Calculated properties

crystal & case & functional & remark & Bader charge of the reacting O atom at the transition state [e] & Bader charge of the reacting Si atom at the transition state [e] & Bader charge of the reacting Ta atom at the transition state [e] & Bader charge of the reacting N atom at the transition state [e] \\
\hline
amorphous SiO2 surface with an OH density of 4.1 nm⁻² & reaction O-[C3H9Si]* + Ta(NMe2)5 → O-Ta(NMe2)4* + [C3H9Si]NMe2 (Ta(NMe2)5 = pentakis(dimethylamido)tantalum) at a full inhibitor layer of (dimethylamino)trimethylsilane (bound by SiMe3(NMe2) + H* → SiC3H9* + C2H7N; 2.8 per nm²), less one molecule per cell,, in-plane cell area 1.45 nm² & r2SCAN+rVV10 & one patch of a glass that a learned potential made; the slab has a lower form & -1.60 & 2.98 & 2.61 & -1.40 \\